Simulation summary

| Compound | System | Method | Remark | Result |
|---|---|---|---|---|
| HF-mediated Si–N bond cleavage in the SiF3-NHSiH3 cluster model of SiN_x in water | 1 further explicit water, etchant at 1 mol/L, associative path | PBE0-D3(BJ)/SMD//B3LYP-D4 | this method missed its lab check; no saddle was found, so a constrained structure stands in for it | G_rel of the 4th TS (Si–N bond-breaking step, 25 °C, separated reactants as reference) 16.3 kJ/mol |
| Si-N bond breaking by H3PO4(aq) in SiCN modeled as a SiF3-NHCH3 cluster | with 3 extra explicit water molecules and 1 M etchant, via an associative route | ωB97M-V/C-PCM//B3LYP-D4 | this method missed its lab check; in ωB97M-V/SMD it lies below a neighboring minimum, so is no barrier from that side | ΔG(TS4) vs. separated reactants (H transfer, 25 °C) -60.4 kJ/mol |
| reaction Si(SiH3)(OH)2-SiH3 + HF2⁻ (Si-Si cleavage, aqueous, Si cluster model) | with 4 extra explicit water molecules and 1 M etchant, via an associative route | ωB97M-V/SMD//B3LYP-D4 | this method missed its lab check; in ωB97M-V/SMD it lies below a neighboring minimum, so is no barrier from that side | G(TS4) − G(separated reactants) at 25 °C (TS4 involving 3 H transfers) 30.8 kJ/mol |
| Si–N bond scission by N(CH3)4⁺/OH⁻ in water for the Si(NH2)F2-N(SiH3)2 cluster model of silicon nitride | with 3 extra water molecules treated explicitly, 1 mol L⁻¹ preassembled etchant, via an associative pathway | ωB97M-V/SMD//B3LYP-D4 | this method missed its lab check | G_rel of the 4th TS (Si–N bond-breaking step, 25 °C, separated reactants as reference) 0.9 kJ/mol; product-complex free energy at 25 °C, referenced to the free reactants -80.2 kJ/mol |
| acid hydrolysis of the Si–N bond in the silicon nitride cluster model Si(NH2)2(OH)-NHSiH3 by H3O⁺ in aqueous solution | with 2 extra explicit water molecules and 1 M etchant, via an associative route | r2SCAN-D4/SMD//B3LYP-D4 | this method missed its lab check | G(TS4) − G(separated reactants) at 25 °C (TS4 involving 2 H transfers) -34.0 kJ/mol; ΔG(separated reactants → adduct Int4) at 25 °C -86.9 kJ/mol; Gibbs free energy of the fifth transition state (Si–N bond cleavage) relative to the separated reactants at 25 °C -69.9 kJ/mol; product-complex free energy at 25 °C, referenced to the free reactants -128.6 kJ/mol |
| the aqueous cleavage of the Si-Ge bond of SiH2(GeH3)-GeH3 (a cluster model of SiGe) by HF2⁻ | 6 further explicit waters, etchant at 1 mol/L, associative path | r2SCAN-D4/SMD//B3LYP-D4 | this method missed its lab check; in ωB97M-V/SMD it lies below a neighboring minimum, so is no barrier from that side | ΔG(TS4) vs. separated reactants (H transfer, 25 °C) 64.8 kJ/mol |
| the aqueous cleavage of the Si-N bond of SiF2-NH in the ring SiF2NH(SiH2NH) (a cluster model of silicon nitride) by water (helped by H3PO4) | 3 further explicit waters, etchant at 1 mol/L, associative path | ωB97M-V/SMD//B3LYP-D4 | this method missed its lab check; in ωB97M-V/SMD it lies below a neighboring minimum, so is no barrier from that side | ΔG(TS4) vs. separated reactants (H transfer, 25 °C) -33.3 kJ/mol |
| OH⁻-mediated cleavage of the Si–N bond in the Si-rich SiN_x cluster Si(SiH3)2(NH2)–NHSiH3 in aqueous solution | with 3 extra explicit water molecules and 1 M etchant, via an associative route | LC-ωPBE-D3(BJ)/SMD//B3LYP-D4 | this method missed its lab check; in ωB97M-V/SMD it lies below a neighboring minimum, so is no barrier from that side | ΔG(TS4) vs. separated reactants (H transfer, 25 °C) 44.5 kJ/mol |
| rupture of the Si–N linkage of SiF3–NHSiF3 (a molecular model of silicon nitride) on reaction with the F⁻ ion in water | with 3 extra explicit water molecules and 1 M etchant, via an associative route | PBE0-D3(BJ)/SMD//B3LYP-D4 | this method missed its lab check | G_rel of the 4th TS (Si–N bond-breaking step, 25 °C, separated reactants as reference) -39.3 kJ/mol; product-complex free energy at 25 °C, referenced to the free reactants -58.5 kJ/mol |
| reaction SiH2(SiH3)-SiH3 + HF2⁻ (Si-Si cleavage, aqueous, Si cluster model) | with 6 extra explicit water molecules and 1 M etchant, via an associative route | LC-ωPBE-D3(BJ)/SMD//B3LYP-D4 | this method missed its lab check; in ωB97M-V/SMD it lies below a neighboring minimum, so is no barrier from that side | G(TS4) − G(separated reactants) at 25 °C (TS4 involving 2 H transfers) 114.4 kJ/mol |
| aqueous HF cleaving the Si-Si bond of SiH2(NH2)-SiH3 (silicon-rich nitride, cluster model) | with 3 extra explicit water molecules and 1 M etchant, via an associative route | r2SCAN-D4/SMD//B3LYP-D4 | this method missed its lab check; in ωB97M-V/SMD it lies below a neighboring minimum, so is no barrier from that side | G(TS4) − G(separated reactants) at 25 °C (TS4 involving 2 H transfers) 13.3 kJ/mol |
| aqueous cleavage of the Si-P bond of SiH2(OH)-PH2 (a cluster model of phosphorus-doped silicon) by HF with H3O⁺ | with 3 extra water molecules treated explicitly, 1 mol L⁻¹ preassembled etchant, via an associative pathway | DLPNO-CCSD(T)/CBS//B3LYP-D4 plus ωB97M-V/SMD solvation | this method missed its lab check | Gibbs energy of the fourth transition state relative to the separated reactants (Si-P breaks, Si-O breaks and H transfer, 25 °C) -10.3 kJ/mol; product-complex free energy at 25 °C, referenced to the free reactants -76.8 kJ/mol |
| the aqueous oxidation of the Si-H bond of SiH(NH2)2-H (a cluster model of hydrogen-rich nitride or polysilazane) by H2O2 | 3 further explicit waters, etchant at 1 mol/L, multistep oxidation | ωB97M-V/SMD//B3LYP-D4 | this method missed its lab check | G(TS4) − G(separated reactants) at 25 °C (TS4 involving 3 H transfers) 31.5 kJ/mol; ΔG(separated reactants → adduct Int4) at 25 °C -38.5 kJ/mol; product-complex free energy at 25 °C, referenced to the free reactants -470.1 kJ/mol |
| attack of OH⁻ on SiF3-OTi(OH)3 (a cluster representing titanium silicate) that breaks the Si–O bond in water | with 3 extra explicit water molecules and 1 M etchant, via an associative route | ωB97M-V/SMD//B3LYP-D4 | this method missed its lab check; includes the metal's uptake of water; the metal may hold too few waters; forms with a further bridge, which can be much lower, were left out | G_rel of the 4th TS (Si–O bond-breaking step, 25 °C, separated reactants as reference) -15.9 kJ/mol; product-complex free energy at 25 °C, referenced to the free reactants -54.7 kJ/mol |
| aqueous reaction of water with the SiO2 model cluster SiF3-OSi(OH)3 that breaks the Si–O bond | with 1 more explicit water, in pure H2O, adduct-forming associative path | DLPNO-CCSD(T)/CBS//B3LYP-D4 plus ωB97M-V/SMD solvation | this method missed its lab check | G_rel of the 4th TS (Si–O bond-breaking step, 25 °C, separated reactants as reference) 46.3 kJ/mol; product-complex free energy at 25 °C, referenced to the free reactants 31.8 kJ/mol |
| aqueous cleavage of the Ge-O bond of GeF3-OSi(OH)3 (a cluster model of a silicate of Ge) by acid hydrolysis with H3O⁺ | with 3 extra explicit water molecules and 1 M etchant, via an associative route | PBE0-D3(BJ)/SMD//B3LYP-D4 | this method missed its lab check | TS4 free energy relative to the separate reactants at 25 °C (Ge-O breaks, 2 H transfers) 26.9 kJ/mol; product-complex free energy at 25 °C, referenced to the free reactants 1.2 kJ/mol |
| rupture of the Si–N linkage of Si(NH2)F2-NHSiH3, a molecular model of silicon nitride, by HF together with H3PO4 in aqueous medium | with 3 extra water molecules treated explicitly, 1 mol L⁻¹ preassembled etchant, via an associative pathway | r2SCAN-D4/SMD//B3LYP-D4 | this method missed its lab check; no saddle was found, so a constrained structure stands in for it; in ωB97M-V/SMD it lies below a neighboring minimum, so is no barrier from that side | G_rel of the 4th TS (Si–O bond-breaking step, 25 °C, separated reactants as reference) -31.5 kJ/mol |
| cleavage by HF with HCl of the Si–O bond of Si(NH2)3–OSiH3, a silicon oxynitride cluster, in aqueous medium | with 3 extra water molecules treated explicitly, 1 mol L⁻¹ preassembled etchant, via an associative pathway | PBE0-D3(BJ)/SMD//B3LYP-D4 | this method missed its lab check | ΔG(TS4) vs. separated reactants (H transfer, 25 °C) -62.8 kJ/mol; ΔG(separated reactants → adduct Int4) at 25 °C -58.9 kJ/mol; product-complex free energy at 25 °C, referenced to the free reactants -142.4 kJ/mol |
| Si-N bond breaking by H2F3⁻(aq) in SiCN modeled as a Si(CH3)2(NH2)-NHSiH3 cluster | with 3 extra explicit water molecules and 1 M etchant, via an associative route | r2SCAN-D4/SMD//B3LYP-D4 | this method missed its lab check; in ωB97M-V/SMD it lies below a neighboring minimum, so is no barrier from that side | G_rel of the 4th TS (Si–N bond-breaking step, 25 °C, separated reactants as reference) -22.0 kJ/mol |
| In-As bond breaking by HF2⁻(aq) in InAs modeled as an In(OH)2(H2O)-AsH2 cluster | 3 extra explicit H2O, [etchant] = 1 M, incoming ligand coordinates to the metal first | r2SCAN-D4/SMD//B3LYP-D4 | this method missed its lab check; the vibrations don't confirm a saddle; includes the metal's uptake of water; the metal may hold too few waters | G_rel of the 4th TS (In–As bond-breaking step, 25 °C, separated reactants as reference) 14.2 kJ/mol |